r2SCAN meta-GGA gives Ho2NiAl8 (P4/mmm) (face: (0 0 1), rich: Al) a surface energy of the lowest termination of (001) at the Al-rich limit of 1.16 J/m² and a work function of the lowest termination of (001) at the Al-rich limit of 3.08 eV.